Simulation summary

- LuInSe$_{2}$ in #160, +0.5% equibiaxial strain in (0001): r2SCAN lowest optical phonon at the zone centre (negative if imaginary) 37.28 cm⁻¹
- PdF$_{4}$ in #43, +2.4% equibiaxial strain in (001): PBEsol lowest optical phonon at the zone centre (negative if imaginary) 44.28 cm⁻¹